[HSE] 2H-tungsten ditelluride, +0.8% equibiaxial strain in (0001): calculated E_g = 1.23 eV [observed: WTe2 (1T', 6-layer polytype): band gap 0.06 eV (quantum spin Hall monolayer on bilayer graphene/6H-SiC, ARPES)]
[rSCAN] CaMgSeS [Amm2], -2.4% uniaxial strain along [010]: calculated E_g = 3.06 eV
[r2SCAN+D3(BJ)] Li2NaInCl6 [R3], -2.4% biaxial strain in the (10-10) plane: calculated E_g = 4.39 eV
[r²SCAN] K2HgSiSe4 [I-42m], ε = +2.4% along [001], all other strain components zero: calculated E_g = 2.03 eV
[r2SCAN+D4] Ca3BBiO3 [P63/mmc], same cell size and shape as Ca3BSbO3: calculated E_g = 2.47 eV
[HSE] Sn3Ge3S3TeSe2 [Cm]: calculated E_g = 0.61 eV
[mBEEF] CaMn2NP [Cmcm]: calculated E_g = 0.00 eV
[r2SCANh] In2Ga3As5 [I-4m2]: calculated E_g = 0.93 eV [observed: Ga0.6In0.4As (alloy, F-43m): band gap 0.9 eV (polycrystal, direct, n-type, extrapolated to 0 K, optical absorption)]